Calculated properties

According to r2SCAN+rVV10 on rescaled rev-vdW-DF2 geometries, a single silicon solute atom on a substitutional site 1.5 Å below the (100) surface of tungsten (remark: the same calculation in rev-vdW-DF2 missed its lab check on pure metals) has a substitution energy (Si taken from solid Si, W returned to solid W) of 0.48 eV and a segregation energy (from the like site 4.6 Å deep, negative if this site is favored) of -0.43 eV.
According to DFT-PBEsol, vacancy-assisted diffusion of substitutional Ti on Co sites in α-Co (path: the lowest for long-range travel) has a migration barrier of 1.18 eV.
At the CCSD(T)//ωB97X-D3(BJ) level, F atom loss from gaseous GeFBr$_{2}$ to form GeBr$_{2}$ (remark: not checked against measurements) shows a bond dissociation energy at 0 K of 3.27 eV.
At the a mean-field microkinetic model on RPBE//rev-vdW-DF2 (worse than guessing on published processes) level, AB-type thermal ALD of Ru on the Ru(0001) surface (A = Ru(CH$_{2}$CHCH$_{2}$)$_{2}$(cod), B = H$_{2}$) (doses: 10 Pa for 2 s then 100 Pa for 10 s, with 5 s purges, cod: 1,5-cyclooctadiene) (remark: this model missed its lab check; the model has no sink for the precursor's carbon, so any that stays limits growth; no growth of Ru; that may be false, as this functional puts deposition too far uphill) shows a net Ru growth per cycle (100 °C) of 0.00 atoms/nm², a net Ru growth per cycle (200 °C) of 0.00 atoms/nm², a net Ru growth per cycle (300 °C) of 0.00 atoms/nm² and a net Ru growth per cycle (400 °C) of 0.00 atoms/nm².
According to DFT (r2SCAN), InAs (F-43m) at a substitutional Te doping level of 6.6×10²⁰ cm⁻³ (As-site dopant fraction x = 3.7%) (ordered neutral dopants, r2SCAN+rVV10 lattice parameters of the pristine host, spin-orbit coupling neglected) (remark: not checked against measurements) has a dopant scattering potential for electrons (rms matrix element times cell volume, between states 0.60 Å⁻¹ apart and 1.21 eV from the band edge) of 23 eV Å³.
At the r2SCAN+rVV10 level, the reaction Ga(CH3)3(g) + H* → Ga(CH3)2* + CH4(g) (exchange with a surface group; the molecule's C atom bonds to the surface group's H atom, and the rest of the molecule stays on the surface) at a surface N atom on AlN (000-1) face covered with adsorbed hydrogen (three-quarters of the surface atoms H-terminated, A = 1.00 nm² per cell) (remark: not checked against measurements) shows an adsorption energy before reaction (negative if bound) of -1.73 eV, a reaction energy (from the separated reactants to the separated products) of -1.02 eV and a reaction energy (from the separated reactants to the adsorbed products, before desorption) of -0.93 eV.
According to PBEsol on rescaled r2SCAN geometries, one hydrogen atom introduced into the amorphous Ti$_{35}$Si$_{22}$N$_{43}$ structure (in one cell, at the most stable site, with nearby atoms Ti 1.89, Ti 1.89, N 2.61 Å away, without zero-point energy) (remark: not checked against measurements; a learned potential made the glass) has a solution energy at the most stable site (per atom, from H2 gas) of -0.38 eV.
According to PBEsol ΔSCF on r2SCAN+rVV10 geometries, a C atom (bonded to H and 2 O) of intact adsorbed HCOOH on monoclinic HfO$_{2}$(-111) fluorinated to 18.3 F atoms/nm² (0.76 nm⁻² coverage) (remark: its lab check passed, but had no case like this; the surface is metastable, as it has a lower form; a bond of the surface opens; less sure, as electrons probably drifted into a level that the hole pulls down) has a core-level C 1s binding energy (from the vacuum level of the adsorbate-free surface, calibrated to one measured line) of 296.22 eV.
According to DLPNO-CCSD(T)/CBS//B3LYP-D4 plus ωB97M-V/SMD solvation, the aqueous cleavage of the Ga-P bond of Ga(OH)2(H2O)-PH2 (a cluster model of GaP) by HF (2 further explicit waters, etchant at 1 mol/L, a path on which the metal first binds the new group) (remark: this method missed its lab check; the change with temperature is unreliable; the metal has fewer neighbors than in many solids, so may react far more easily than its film; the metal may hold too few waters; ωB97M-V's barriers on metals are below measured ones) has a log10 of the Eyring rate per bond in s⁻¹ (80 °C, 1 mol/L of etchant) of 2.1.
At the B2GP-PLYP-D3(BJ)//ωB97X-D3(BJ) level, I atom loss from gaseous CFClI to form CFCl (remark: not checked against measurements) shows a bond dissociation energy at 0 K of 1.31 eV.
At the PBEsol ΔSCF on r2SCAN+rVV10 geometries level, a surface Si atom (bonded to 2 Si and Ge, and to O of the adsorbate; 2.5 Å below the adsorbate-free surface's top heavy atom) beside reacted O3 (split into 3 × O (on Si)) on Si$_{0.5}$Ge$_{0.5}$(100) surface with OH bound to the Si atom and H to the Ge atom of each dimer, on alternating sides of the row (0.82 nm⁻² coverage) (remark: one random arrangement of the alloy; other products may be lower) shows a core-level Si 2p3/2 binding energy (from the vacuum level of the adsorbate-free surface, calibrated to one measured line) of 104.31 eV and a core-level Si 2p3/2 binding-energy shift (relative to the substrate's own line) of 0.55 eV.
According to transition-state theory on rev-vdW-DF2//r2SCAN+rVV10, tricarbonyl(cycloheptatriene)molybdenum adsorbed on a full inhibitor layer of butylphosphonic acid (bound by BuPO3H2 + OH* → PC4H10O3* + H2O; 5.4 per nm²) on a-Al$_{2}$O$_{3}$ slab with 7.2 surface OH per nm² (10 Pa gas pressure, 1.11 nm² cell) (remark: not checked against measurements; one patch of a glass that a learned potential made; the reference layer relaxed to a lower form; the slab has a lower form; with estimated vibrations) has a log10 of the equilibrium fractional coverage by the intact molecule, ignoring reactions (250 °C) of -8.6.
According to ωB97M-V//ωB97X-D3(BJ), the gas-phase reaction RuCp2 + SiH(OSiH3)3 → RuHCp + Si(OSiH3)3(cyclo[CHCHCHCHCH]) (second reactant: a molecular model of a hydride; surface modeled: silica) has a Eckart tunneling factor at the highest transition state (100 °C) of 1, a Eckart tunneling factor at the highest transition state (200 °C) of 1, a Eckart tunneling factor at the highest transition state (300 °C) of 1 and a Eckart tunneling factor at the highest transition state (400 °C) of 1.
According to r2SCAN+rVV10, Lu-doped rocksalt Al$_{0.67}$Sc$_{0.33}$N with 2.08% of the cation sites substituted (σ = 0, single SQS configuration, Al$_{31}$Sc$_{16}$LuN$_{48}$) has an effective coordination number of N of 5.8 and a mean bond length of N of 2.101 Å.
According to r2SCAN (VASP), Ni substituting for Al at the (111) antiphase boundary in Al3 Sc1 [#221] (1/2[1-10] translation across the fault plane) has a relaxation volume (far from the fault) of -6.1 Å³.
According to a mean-field microkinetic model on optB88-vdW//rev-vdW-DF2 (worse than guessing on published processes), an ABC-type thermal ALD process for TaSi$_{2}$ on Si-terminated TaSi$_{2}$(10-12) (A = Ta(N(CH$_{3}$)$_{2}$)5, B = SiCl$_{4}$, C = H$_{2}$) (doses: 10 Pa for 2 s then 100 Pa for 10 s then 100 Pa for 10 s, with 5 s purges) (remark: this model missed its lab check; the model has no sink for the precursor's carbon, so any that stays limits growth; saturation is unsure, as dense layers rebuild the surface; no growth of TaSi2, with solid C favoured; that may be false, as this functional puts deposition too far uphill) has a net Si growth per cycle (300 °C) of 0.00 atoms/nm² and a net Ta growth per cycle (300 °C) of 0.00 atoms/nm².